Computed values

When a surface O atom (bonded to Ga, and to Si of the adsorbate; level with the adsorbate-free surface's top heavy atom) beside the adsorbed product of the step O-H* + Si2Cl6 → O-Si(SiCl3)Cl2* + HCl (SiCl3 = trichlorosilyl) on OH/H2O-terminated GaN(0001) (3:1, one adsorbate on each top Ga atom) (adsorbate coverage of 0.95 per nm²) is calculated with r2SCAN ΔSCF on r2SCAN+rVV10 geometries (remark: its lab check passed, but had no case like this; the slab has an unscreened polarization field; the surface is metastable, as it has a lower form; the slab's own field lowers the top's lines by roughly 0.2 eV against the substrate's; the product may have lower forms), the O 1s binding energy (referenced to the vacuum level of the adsorbate-free surface, calibrated to one measured line) is 535.95 eV.
When an O atom (bonded to 1 Ga and 3 Zn at 1.90 to 2.23 Å) in amorphous Ga-Zn-O with Ga:Zn = 1:2 (quenched structure 6, no defects) is calculated with r2SCAN meta-GGA (remark: such values missed their lab check; a learned potential made the glass), the ¹⁷O C_Q is -2.31 MHz and the quadrupolar asymmetry parameter ηQ is 0.23.
We ran RPBE on Ru replacing Co at the Σ3 (112)[1-10] symmetrical tilt grain boundary in C1 CoSi2 (one segregated atom for every 1.04 nm² of boundary) (remark: not checked against measurements; the fracture surfaces are metastable) and found that its Rice-Wang embrittlement energy per solute atom, signed negative for embrittlers and positive for cohesion enhancers, solute not redistributed after cleavage is 0.45 eV.
We ran HSE06 hybrid DFT on Ru_Si in 4H-SiC (4H host, spin-1/2 defect on the hexagonal silicon lattice site, net charge +1) (remark: rough, as its electronic state depends on the k-points; the force constants are rough) and found that its on-site force constant of Ru along the softest direction is 20.4 eV/Å², its intermediate principal on-site spring constant k_mid of ruthenium is 21.2 eV/Å² and its on-site IFC of Ru (stiffest axis) is 29.0 eV/Å².
We ran LDA on r2SCAN+rVV10 geometries on Al substituting for Hf paired with an O vacancy at the 180° domain wall on (010) in polar orthorhombic (Pca2₁) HfO2 (same tetragonal distortion in both domains, no polar-layer offset, q = +1, complex at nonpolar parent coordinates (0, 0, 0) and (0.25, -0.25, -0.25), 3-coordinate O site, 53 Å² of DW per complex, DW motion without O leaving its cation tetrahedron) (remark: not checked against measurements; uncorrected for its images' field, which can attract the wall; may be far too low, as this method favours a form midway through the step) and found that its Eb (wall step through the defect, easier direction) is 0.028 eV and its domain-wall step barrier through the defect, harder direction is 0.134 eV.
When the decomposition of adsorbed Al(CH3)2Cl to adsorbed Al(CH3)Cl and CH3 over Al/Ir-terminated IrAl(110) with 15.6 preadsorbed iridium atoms per square nanometer (in-plane cell area 1.02 nm²) is calculated with rev-vdW-DF2 (remark: this method missed its lab check on clean surfaces' barriers; a bond is so stretched that an adsorbate may be little more than its pieces; an adsorbed state may be short-lived; it may split as it lands; further bonds break past the saddle), the forward activation barrier from the adsorbed reactant is 0.20 eV.
When silicon-doped tetragonal-phase Hf0.75Zr0.25O2 (P42/nmc), doping level 3.12% of cation sites (cell and ions relaxed to zero stress, single Hf23Zr8SiO64 SQS cell) is calculated with r2SCAN+rVV10 (remark: the tetragonal cell is distorted, and is tetragonal only on average; the atoms moved further after the cell was relaxed, which leaves some stress), the ECN of Si is 4.0, the average bond length of Si is 1.664 Å, the ECN of Hf is 6.5, the average bond length of Hf is 2.123 Å, the ECN of Zr is 6.7 and the average bond length of Zr is 2.149 Å.
We ran r2SCAN+rVV10 on rev-vdW-DF2 geometries on an ordered monolayer of the carboxylic acid C13H23F3O2 (R-COOH → RCOO* + ½ H2, R = 12,12,12-trifluorododecyl) on (111) face of bare aluminum (4.84 molecules/nm², 1 per cell) (remark: this kind of calculation missed its lab check; such changes were mostly too negative; a thicker slab binds a little more weakly) and found that its ΔWF upon coating is -0.24 eV.
We ran r2SCAN+rVV10 on a bilayer of GaSe-type GaInS2 (S-In-Ga-S from the bottom) on SnS2 in AbC AccA stacking (sites lettered from the bottom, anions in capitals, strained to a common lattice) (remark: not checked against measurements) and found that its vdW gap d_vdW (atomic plane to atomic plane) is 3.074 Å, its potential step ΔV (upper minus lower vacuum) is 448.9 mV, its rigid-layer shear mode frequency is 16.8 cm^-1, its rigid-layer LBM frequency is 30.3 cm^-1 and its areal density of electrons transferred from the bottom to the top layer is -0.81 ×10¹² cm⁻².
When an O atom (bonded to 2 Ga and 2 Zn at 1.86 to 2.14 Å) in amorphous oxide with a metal composition of In:Ga:Zn = 1:4:1 (quenched structure 6, no defects) is calculated with HSE06 on r2SCAN geometries (remark: such values missed their lab check; a learned potential made the glass), the ¹⁷O C_Q is 3.42 MHz.
We ran optB88-vdW//rev-vdW-DF2 on (CH3)3CN-precovered Mo(110) (2.9 (CH3)3CN per nm²) with adsorbed CHOH (in-plane cell area 1.75 nm²) (remark: the same calculation in rev-vdW-DF2 missed its lab check on clean surfaces) and found that its formation energy w.r.t. CH4(g) + H2O(g) + H2(g) is 1.18 eV.
When the band of the rock of CH3 bonded to N (the 2nd highest in wavenumber of 3 such; 3 modes per cell) at the reacting site after the step N-H* + Hf(NMe2)4 → N-Hf(NMe2)3* + HNMe2 on β-Si3N4(10-10) with 4.5 NH2/nm² and 4.5 NH/nm² (in-plane cell area of 1.3 nm²) is calculated with GGA-PBEsol (remark: not checked against measurements; the product may have lower forms; rough, from few k-points), the in-plane IR intensity per cell (x + y) is 55 km/mol.
When a Ga atom (bonded to 4 O; 3.20 Å from the defect) at interstitial H (charge -1; as a hydroxyl; nearest metals Ga at 2.6 Å, Ga at 2.6 Å, Ga at 2.8 Å, Ga at 2.8 Å and In at 3.0 Å) in amorphous In-Ga-O with In:Ga = 1:5 is calculated with LAK on r2SCAN geometries (remark: such values missed their lab check; a learned potential made the glass; the structure isn't a minimum in HSE06; metals trap two of the electrons, and in HSE06 such forms are almost never as stable as charge +1; includes a lasting rearrangement of the glass), the C_Q(⁷¹Ga) is -16.7 MHz.
We ran rev-vdW-DF2//r2SCAN+rVV10 on the etch step (*Ge)3GeBr + NH3(g) → (*Ge)3Ge(NH2) + HBr(g) (NH3 replacing Br) on Ge(111) terminated with one Br per outermost Ge atom (surface area of 1.25 nm² per cell) (remark: r2SCAN+rVV10 missed its lab check on barriers; a higher saddle may lie on the way; other bonds change too) and found that its reaction barrier with respect to the adsorbed reactant is 0.94 eV, its transition state energy with respect to the separated reactants is 0.80 eV, its backward barrier from the adsorbed product state is 0.37 eV and its highest overall barrier between any state and a later state, with the desorption step counted is 0.94 eV.
When an O vacancy with 2 N in place of 2 O beside it near the interface of Al2O3 on Al0.25Ga0.75N(0001) (depth 0.8 Å in a-Al2O3 from interface 1 with the Ga face (0001) of Al0.25Ga0.75N) is calculated with HSE06 hybrid DFT (remark: one site in one model; this method missed its lab check), the isotropic 69Ga hyperfine splitting constant of the atom bearing the most spin density, in the -1 charge state is 2751.2 MHz.
We ran r2SCAN ΔSCF on r2SCAN+rVV10 geometries on a Hf atom (bonded to 10 C and 2 Cl) of intact adsorbed HfCp2Cl2 on TiN(100) (clean surface) (adsorbate coverage of 0.86 per nm²) (remark: its lab check passed, but had no case like this; its calibration, in a metal, may not carry over; a charge-transfer final state, so the main line may lie higher; less sure for a transition metal in a compound) and found that its binding energy of the Hf 4f7/2 photoemission line (zero at the Fermi level, calibrated using one measured line) is 15.73 eV.
When the reaction Zn-O + CH3OH → Zn-OCH3 + H-O of one molecule with one Zn-O bond in InGaZnO4 glass (at a representative 1.99 Å Zn–O bond, attacked Zn coordinated by 5 O, leaving O by 3 Zn and 1 Ga at 101°, 105° and 132° to the bond) is calculated with r2SCAN+rVV10 (remark: not checked against measurements; a learned potential made the glass; other bonds change too; the search is unsure in glasses with a metal), the energy of the pre-reaction complex relative to the gas-phase molecule and the bare glass is 3.30 eV.
We ran r2SCAN+rVV10 on the reaction Si-O + NH3 → Si-NH2 + H-O of one molecule with one Si-O bond in amorphous La2Si2O7 (at one 1.71 Å bond picked as typical, with the attacked Si bonded to 4 O, and the leaving O to 2 Si and 1 La at angles of 88° and 127° to the bond) (remark: not checked against measurements; a learned potential made the glass; other bonds change too; the search is unsure in glasses with a metal; includes a lasting rearrangement of the glass) and found that its energy of the pre-reaction complex relative to the gas-phase molecule and the bare glass is 0.46 eV.
We ran ωB97X-D3(BJ) on the prereaction complex for the insertion Ta(CH3)3Cl2(g) + SiF2(g) → Ta(SiF2CH3)(CH3)2Cl2(g) (2S+1 = 1) and found that its length of the Ta–C bond that is cleaved in the reaction is 2.14 Å, its Mayer bond order (MBO) of the Ta–C bond cleaved during the reaction is 1.12, its Ta-Si bond distance (bond that forms during the reaction) is 3.83 Å, its Ta-Si Mayer bond order (bond formed by the reaction) is 0.03, its Si-C bond distance (bond that forms during the reaction) is 3.74 Å and its Si-C Mayer bond order (bond formed by the reaction) is 0.00.
We ran HSE06 on r2SCAN geometries on migration of the W interstitial in C1 Zr1 (Fm-3m) (remark: not checked against measurements; a hybrid on so coarse a k-mesh is unreliable in a metal) and found that its barrier to long-range 3D migration is 1.75 eV.
We ran r2SCAN ΔSCF on r2SCAN+rVV10 geometries on a surface O atom (bonded to 2 Ti, and to Ti of the adsorbate; 1.0 Å below the adsorbate-free surface's top heavy atom) beside the adsorbed product of the step O-Ti(OMe)3* + H2O → O-Ti(OH)(OMe)2* + MeOH (earlier: Ti(OMe)4 monomer binds at O-H and loses OMe as MeOH) on hydroxylated anatase TiO2(001), with 4.7 terminal OH per nm² (coverage 0.78 per nm²) (remark: its lab check passed, but had no case like this; the real surface's full reconstruction is left out; the product may have lower forms) and found that its O 1s binding energy (referenced to the vacuum level of the adsorbate-free surface, calibrated to one measured line) is 535.29 eV, its O 1s CLS relative to the substrate component is -0.36 eV, its ΔBE_initial(O 1s) vs. substrate peak is -0.55 eV and its O 1s final-state shift vs. the substrate line is 0.19 eV.
We ran rev-vdW-DF2 on the reaction HI* + F* → HF* + I* on Ru(0001) precovered with 11.8 F per nm² (in-plane cell area 1.02 nm²) (remark: not checked against measurements; an adsorbed state may be short-lived) and found that its reaction energy with each species adsorbed separately is -2.02 eV.
We ran PBEsol ΔSCF on HSE06 geometries on an O atom (bonded to 2 Al at 1.84 to 2.14 Å, 1 Hf at 2.22 Å and 1 Zr at 2.32 Å; 2.2 Å from the defect's centre; 0.1 Å into the amorphous Al2O3 from the interface) at an O vacancy (charge +2; at the interface) in a stack of orthorhombic Hf0.5Zr0.5O2(100) on amorphous Al2O3 (remark: atoms' shifts narrowly missed their lab check; one small model of the interface; the alloy is an ordered stand-in; includes this model's interface dipole) and found that its O 1s core-level binding-energy shift relative to the mean line inside the defect-free orthorhombic Hf0.5Zr0.5O2 is 0.88 eV, its initial-state (ground-state) contribution to the O 1s CLS vs. the mean line in pristine orthorhombic Hf0.5Zr0.5O2 is 0.58 eV and its total minus initial-state O 1s binding-energy shift, both referenced to the average inside orthorhombic Hf0.5Zr0.5O2 without the defect is 0.30 eV.
We ran rev-vdW-DF2 on the band of the C-O stretch of O bonded to C and W (mixed with the antisymmetric deformation of CH3 bonded to C; the higher in wavenumber of 2 such; one mode per cell) at the reacting site after the step Ru(dmbd)(CO)3 → Ru(dmbd)(CO)2* + CO* (dmbd = 2,3-dimethylbutadiene) on clean (110) surface of tungsten (in-plane cell area of 1.1 nm²) (remark: such values missed their lab check in r2SCAN+rVV10; the product may have lower forms) and found that its band position (harmonic approximation) is 1410 cm^-1.